Calculated properties

[DD-PBE0] substitutional N at the O site in amorphous InGaZnO4 quenched at 3 K/ps, at an O site originally bonded to Zn at 1.97 Å, In at 2.10 Å, In at 2.27 Å, In at 2.45 Å (remark: a learned potential made the glass; not checked against measurements, and a related check on crystals missed; a single hole may be bound too weakly; one site in one model): charge-state transition level (0/1+) under the CBM = 1.34 eV, charge-state transition level (1−/0) under the CBM = 1.13 eV, charge-state transition level (0/1+) referenced to the VBM = 2.16 eV, charge-state transition level (1−/0) referenced to the VBM = 2.37 eV